Simulation summary

N vacancy with added O near the interface of SiO2 on Si3N4 (model 2), d_int = 0.0 Å (in a-Si3N4, from interface #1); DFT (r2SCAN) (remark: one site in one model; not checked against measurements); passivation reaction energy referenced to O2 molecules, with the Fermi level at mid-gap of amorphous Si3N4 (negative = exothermic): -4.84 eV; energy change on passivating with H2O and liberating H2 (negative if exothermic), EF at mid-gap of amorphous Si3N4: -2.36 eV